Simulation summary

## Ca2HfZrSbP3 (space group Pm, monoclinic), -1% (001) biaxial strain
GGA-PBEsol results
calculated E_gap: 0.00 eV